Computed values

In4B2N4AsP in Cm, no. 8, using the Ga4B2N4AsP cell parameters
functional: HSEsol
calculated band gap: 1.01 eV

Cu3SbS4 in P-43m, no. 215
functional: optB88-vdW
lowest optical phonon at the zone centre (negative if imaginary): 67.00 cm⁻¹

InGa4P5 in R3m, no. 160, -1% axial strain in the [0001] direction
functional: DFT-HSE06
calculated smallest direct gap: 1.966 eV

LuCoBN in P4/nmm, no. 129
functional: DFT-PBEsol
density of states within about 0.2 eV of the Fermi level: 0.249 states/eV per atom
shear modulus (Hill average): 127.6 GPa
Young's modulus (Hill average): 321.1 GPa
elastic constant C11: 346.8 GPa
elastic constant C12: 163.6 GPa
elastic constant C13: 136.4 GPa